DFT results

SnS (tin(II) sulfide) (No. 62), +2.4% uniaxial deformation along [001]; r2SCAN (remark: doubtful: it relaxed to a cell whose proportions differ from the given one's by over 8%); energy relative to the unstrained cell 0.638 meV/atom; uniaxial stress, positive in tension 0.355 GPa
Zn6S3Se2Te (P3m1), +0.75% biaxial strain in the (0001) plane; SevenNet-l3i5+D3(BJ) (machine-learned potential); energy relative to the unstrained cell 0.853 meV/atom; mean in-plane stress, positive in tension 0.817 GPa
MgZnSe2 (R-3m), -2.4% biaxial strain in the (10-10) plane; SCAN+rVV10; energy relative to the unstrained cell 10.93 meV/atom; mean in-plane stress, positive in tension -3.757 GPa
Cd2SSe (R3m), +3% biaxial strain in the (0001) plane, other dimensions held; PET-OMat-S (machine-learned potential); energy relative to the unstrained cell 16.37 meV/atom; mean in-plane stress, positive in tension 2.921 GPa
MgHfN2 (R-3m), -1.5% uniaxial strain along [0001], other dimensions held; rVV10; energy relative to the unstrained cell 3.204 meV/atom; uniaxial stress, positive in tension -5.444 GPa
Ag7Sn (Fm-3m), +1.5% biaxial strain in the (111) plane; GFN1-xTB (tight binding); energy relative to the unstrained cell 4.548 meV/atom; mean in-plane stress, positive in tension 2.521 GPa
ordered Sn0.25Si0.75 (No. 115), -3% uniaxial deformation along [100]; GFN1-xTB (tight binding); energy relative to the unstrained cell 6.196 meV/atom; uniaxial stress, positive in tension -2.799 GPa
NiB4 (No. 166), biaxial ε_∥ = +2%, (0001) plane; MACE-MPA-0 (machine-learned potential); energy relative to the unstrained cell 6.543 meV/atom; mean in-plane stress, positive in tension 7.073 GPa